Simulation summary

When Ga8P5As3 in Pm is calculated with PET-OMat-S (machine-learned potential), the minimum optical phonon frequency ω_min at the Γ point (imaginary modes negative) is 51.86 cm-1.
When trigonal ordered Ga0.5Al0.5Bi in P3m1, #156 (at the lattice parameters of GaAlSb2) is calculated with DFT-PBE, the minimum optical phonon frequency ω_min at the Γ point (imaginary modes negative) is 13.04 cm-1.
When monoclinic SbAuS3 in C2/c, #15 is calculated with PET-MAD-S 1.6+D3(BJ) (machine-learned potential), the minimum optical phonon frequency ω_min at the Γ point (imaginary modes negative) is -35.92 cm-1.
When trigonal ordered Ge0.75Si0.25 in P-3m1, #164 (biaxially strained by +2% in the (11-20) plane, cell otherwise fixed) is calculated with DFT (LDA), the minimum optical phonon frequency ω_min at the Γ point (imaginary modes negative) is 51.43 cm-1.